Computed values

Mg2Cd3S3Te2 in R3m, (11-20) surface, 8.5 Å film; sX-LDA (remark: doubtful: it includes the strain energy of another functional's geometry); surface energy: 0.4 J/m²
V₈Sn, (101) slab, film thickness ~12 Å, {310}-oriented with respect to the parent cubic axes, Ge in place of the outermost Sn; PBEsol; work function: 3.7 eV
TiTaAl4 in Cmcm, (010) surface, 18.2 Å film; r2SCAN; mean distance to the nearest neighbour: 2.715 Å; distance between the film's outermost nuclei: 16.45 Å; shortest distance between two atoms: 2.663 Å
hexagonal Th₇Te₁₂ in P6̄, neutral Te vacancy (V_Te) (site 3 of 4), 38-atom supercell; r2SCAN; mean outward shift of the defect site's first shell of neighbours: 0.011 Å; largest shift of a host atom: 0.326 Å
tetragonal Sr₂Au₄AlSn₃ in P4̄m2, Eu dopant on a Sr site (Eu_Sr), 1 in every 6 substituted; PET-OMat-S (machine-learned potential); substitution energy: 0.0 eV
rhombohedral NaAgF₂ in R3̄m, (100) facet, 13.6-Å-thick slab; PBEsol; electron affinity: 3.8 eV
hexagonal Ba₂Ag₂AsSb in P6̄m2, (112̄0) facet, 9.4-Å-thick slab; r2SCAN; electron affinity: 2.8 eV
trigonal SiC in P3m1, Co dopant on a Si site (Co_Si) (site 4 of 5), 1 in every 20 substituted; r2SCAN+rVV10; net spin moment of the cell: 1 μB; largest spin moment on one atom: 1.036 μB
Y3Sc2AlPN5 in P1, far pair; r2SCAN+D3(BJ)-ATM; interaction energy of the pair (negative for attraction): 0.377 eV
AuBiO₂, (001) slab, ca. 12 Å thick, in the ordered crystal's own setting; r2SCAN; ionization potential: 4.9 eV
Ta4Cr in I4/m, (100) surface, 3.6 Å film; PBEsol; density of states within about 0.2 eV of the Fermi level: 1.001 states/eV per atom; spin polarisation near the Fermi level: -5.37 %; largest spin moment on one atom: 3.404 μB
Be8PO7 in Cc, middle pair; HSE06 (remark: doubtful: the cell, or its vacuum, may be too small for this result); interaction energy of the pair (negative for attraction): -1.367 eV
rhombohedral Ta₂W₃Mo₂ in R3̄m, (101̄1) facet, 11.4-Å-thick slab; PBEsol; work function: 4.0 eV
layered LiRhO₂, neutral Rh antisite on the Li site (Rh_Li), 28-atom supercell; v2-sregTM; net spin moment of the cell: 1.999 μB; largest spin moment on one atom: 1.386 μB
hexagonal La₅AgPb₃ in P6₃/mcm; PBEsol; bulk modulus: 51 GPa
monoclinic Y₂Pd₆PS₇ in Cm, two solute atoms near each other; PET-OMat-S (machine-learned potential); interaction energy of the pair (negative for attraction): 0.051 eV
monoclinic Sr₂Cd₂P₃ in C2/m; HSE06; mean distance from Sr to its 11 nearest neighbours: 3.332 Å
rhombohedral CaCu₃Se₃ in R3̄, Sc dopant on a Ca site (Sc_Ca), 1 in every 4 substituted; r2SCAN; lattice constant a: 6.896 Å; lattice constant c: 20.12 Å; mean distance from the doped site to its 6 nearest neighbours: 2.783 Å; change in volume per atom: -2.526 %
MoW5S3Te9 in Cm, far pair; HSE06; theoretical widest gap near the Fermi level: 0.436 eV; theoretical gap between filled and empty levels: 0.436 eV
monoclinic CaRuZn in C2/m, La dopant on a Ca site (La_Ca), 1 in every 12 substituted; HSE06; density of states within about 0.4 eV of the Fermi level: 0.463 states/eV per atom
orthorhombic RuAl₂ in Fddd, Zn dopant on a Ru site (Zn_Ru), 1 in every 8 substituted; HSE06; theoretical gap between filled and empty levels: 0.000 eV
Ti4Ru5Si in P4/mmm; r2SCAN; lattice constant a: 3.041 Å; lattice constant c: 15.12 Å; density: 8.609 g/cm³; mean distance to the nearest neighbour: 2.618 Å; shortest distance between two atoms: 2.566 Å
Na3ScF6 in P21/c, Ti substituting for Sc, 1 in 4; PET-OMat-S (machine-learned potential); substitution energy: 2.2 eV
tetragonal Tl₂CdSiTe₄ in I4̄2m; PBEsol; volume: 30 Å³ per atom
monoclinic In₅GaAs₂Sb₄ in C2, (100) facet, 6.7-Å-thick slab; HSE06; theoretical smallest direct gap: 0.884 eV
Ti2MnIr2NiAl2 in P-4m2, Ru substituting for Ir (site 1 of 2), 1 in 8; optB88-vdW; density of states within about 0.4 eV of the Fermi level: 0.510 states/eV per atom
Ti6In6P2N in C2/m; PBEsol; theoretical band gap: 0.0 eV
Cd3Zn3S4Te2 in Cm, neutral Cd-on-Te antisite (next to 1 Cd and 3 Zn), 36-atom cell, from the pure elements; r2SCAN+D4+SOC (remark: doubtful: it includes the strain energy of another functional's geometry); defect formation energy: 2.3 eV
NiAs-type BaO in P6₃/mmc, (112̄0) facet, 3.7-Å-thick slab; r2SCAN+rVV10; surface energy: 0.5 J/m²
Co2Pd2Ni in R3m, (11-20) surface, 5.2 Å film; r2SCAN (remark: doubtful: it includes the strain energy of another functional's geometry); surface energy: 1.8 J/m²
trigonal Ca₆Pd₂Ge in P31m, Pt dopant on a Pd site (Pt_Pd), 1 in every 6 substituted; BEEF-vdW (remark: doubtful: it includes the strain energy of another functional's geometry); substitution energy: -0.6 eV
monoclinic Zn₄Ge₄SiAs₇ in C2, long dopant–dopant distance; PBEsol; interaction energy of the pair (negative for attraction): 0.011 eV